Computed values

La3Ir3Ga [Cmcm] was studied in r2SCAN, where its free-carrier plasma energy without interband screening equals 2.77 eV, its lowest principal unscreened plasma frequency equals 1.77 eV, its lowest plasmon energy equals 12.25 eV, its opaque-surface solar absorptance α_sol equals 43 %, its luminous transmittance of a 10 nm thick film equals 26 % and its spectral extent of optical hyperbolicity equals 0.00 eV.
Within r2SCAN, Ag2ZrP2O8 [P-3] is found to have a CBM effective mass of 0.67 m_0.
Within r2SCAN+rVV10, C8H24La2O20P4 [P-1] is found to have a CBM effective mass of 9.50 m_0.
Th3CrN6 [Cmc21] was studied in r2SCAN, where its calculated bandgap equals 1.82 eV.
Within r2SCAN+rVV10, TlSe3 [Aea2] is found to have a shortest Se–Se distance of 2.33 angstrom and a Tl–Se nearest-neighbor distance of 3.07 angstrom.
Within r2SCAN+U, Mn3CsO6 [C2/m] is found to have an E_form of -1.97 eV/atom.
Within r2SCAN+rVV10, SrGeF4 [P4/nmm] is found to have a hole effective mass m_h* in the (001) plane of 2.3 m_0.
Within r2SCAN, AgCuIrMg3Y3 [P-6] is found to have an average atomic basin volume of yttrium from Bader analysis of 17.4 Å³, an average atomic basin volume of magnesium from Bader analysis of 8.8 Å³, an average atomic basin volume of iridium from Bader analysis of 40.8 Å³, an average atomic basin volume of copper from Bader analysis of 39.5 Å³ and an average atomic basin volume of silver from Bader analysis of 37.7 Å³.